Simulation summary

With DFT-r2SCAN, we obtain for Al₂In₃P₂Sb₃ (space group R3m) (-1.2% [11̄00] uniaxial strain) a calculated band gap of 0.00 eV. With DFT-HSE06, we obtain for BiNbTaO₇F (space group Amm2) a calculated smallest direct gap of 1.449 eV. With DFT-r2SCAN, we obtain for Pt₃W₂ (space group P3m1) (P = 12 GPa) a density of states within about 0.2 eV of the Fermi level of 0.736 states/eV per atom. With DFT-PBEsol, we obtain for TaHfBa₂O₆ (space group P4/mmm) ((110) biaxial strain, ε = +2%) a density of states within about 0.2 eV of the Fermi level of 0.237 states/eV per atom, an energy relative to the unstrained cell of 12.72 meV/atom and a mean in-plane stress, positive in tension of 7.253 GPa. With WC, we obtain for L12 PtFe₃ a density of states within about 0.2 eV of the Fermi level of 1.157 states/eV per atom, a mean Fermi velocity of 2.902 10⁵ m/s, a spin polarisation near the Fermi level of -39.54 % and a largest spin moment on one atom of 2.631 μB. Experiment gives it an ordered moment of 2.7 μB (ordered fcc, for Fe). Calculations on CF₄ phase II with MN12-SX yield a calculated band gap of 11.82 eV. Calculations on InSbF6 (space group C2/m) with PET-MAD-S 1.6 (machine-learned potential) (remark: without LO-TO splitting) yield a highest zone-center phonon of 549 cm⁻¹. Calculations on InCuIrTi (space group F4̄3m) ((111) biaxial strain, ε = +1.6%) with DFT-r2SCAN yield a volume of 15.8 Å³ per atom. With DFT-HSE06, we obtain for Al₆Si₅ (space group R3̄c) a calculated band gap of 1.03 eV. Calculations on Heusler MnNi2Sb (space group Fm-3m) with DFT-r2SCAN yield a magnetic moment of 1.07 μB per atom. When it is measured, the saturation moment per atom is 0.825 μB. Calculations on Sn₂In₃PtSr₃ (space group P6̄2m) with PET-OMat-S (machine-learned potential) yield a volume of 28.6 Å³ per atom. With PET-OMat-S (machine-learned potential), we obtain for HfTiZr4Si4 (space group P4/m) (-2% biaxial strain in the (001) plane) a volume of 17.8 Å³ per atom.